DFT results

Task: estimate the r2SCAN shifted to the HSE06 gap result for Cu3O16P4Sn in Pm, #6.
Answer: refractive index at long wavelengths 2.30, electronic permittivity 5.28, refractive index at 589 nm 2.23, birefringence at long wavelengths 0.756, birefringence at 589 nm 1.219 and onset of direct absorption at 1 per μm 1.55 eV

Q: What does r2SCAN shifted to the HSE06 gap give for Cs2B12Cl12 in R-3?
A: The refractive index at long wavelengths is 1.70, the electronic permittivity is 2.89, the refractive index at 589 nm is 1.72, the birefringence at long wavelengths is 0.003, the birefringence at 589 nm is 0.004 and the Abbe number is 42.

Task: estimate the r2SCAN+rVV10 shifted to the HSE06 gap result for the lithium strontium gadolinium telluride LiSrGdTe3 in Cmcm, #63.
Answer: refractive index at long wavelengths 2.68, electronic permittivity 7.16, refractive index at 589 nm 3.08, birefringence at long wavelengths 0.081, birefringence at 589 nm 0.228 and onset of direct absorption at 1 per μm 2.23 eV

Q: What does r2SCAN shifted to the HSE06 gap give for the lithium barium gadolinium oxide LiBaGdO3 in Cmcm, #63?
A: The refractive index at long wavelengths is 1.92, the electronic permittivity is 3.70, the refractive index at 589 nm is 1.96, the birefringence at long wavelengths is 0.049, the birefringence at 589 nm is 0.054 and the Abbe number is 38.